{"formula": "thermal ALD of Pt on Pt(111) from Pt(CH3)3Cp, then O3, then H2", "case": "doses: 10 Pa for 2 s then 100 Pa for 10 s then 100 Pa for 10 s, with 5 s purges", "xc": "a mean-field microkinetic model on RPBE//rev-vdW-DF2 (worse than guessing on published processes)", "remark": "this model missed its lab check; the precursor already loosens a ligand as it lands; the model has no sink for the precursor's carbon, so any that stays limits growth; etching; that may be false, as this functional puts deposition too far uphill; the outcome rests on a by-product's vapour pressure, which is very unsure; etching may be this functional's error", "net areal density of Pt atoms added per cycle at 100 °C [atoms/nm²]": -1.1, "net areal density of Pt atoms added per cycle at 200 °C [atoms/nm²]": -21000, "net areal density of Pt atoms added per cycle at 300 °C [atoms/nm²]": -4.6e+06}